According to r²SCAN, the (10-10) surface plane of Sc3RhNi2Sn3 [P-62m] (12.6 Å thick film) has a workfunction of 3.77 eV.
According to r2SCAN+rVV10, a two-dimensional crystal of RhMn3Te8 [R-3m] (2-layer-thick film) has a workfunction of 5.03 eV.
At the HSE06 level, the (100) surface plane of Sc4TiAs5 [I4/m] (8.4 Å thick film) shows a workfunction of 3.91 eV.
At the PBEsol level, a Se dopant on a S site (next to 3 W) in a sheet of TaW2SnS8 (substituted fraction x = 1/32) (remark: doubtful) shows a workfunction of 5.82 eV.
According to r²SCAN, a slab cut parallel to the (110) plane of MgIr8 (~12 Å thick ({100} of the parent cubic lattice), outermost Ir replaced by Pt) has a workfunction of 5.31 eV.
According to WC, the (101) surface plane of Cu2SiSe4 [I-42m] (9.5 Å thick film) has a workfunction of 5.54 eV.
At the HSE06 level, the (101) surface plane of CaCu4Zn4 [I4/m] (7.6 Å thick film) shows a workfunction of 3.94 eV.
At the r²SCAN level, the (110) surface of Cu2HgGeS2Se2 [Fmm2] (8.4 Å film) shows a workfunction of 5.61 eV.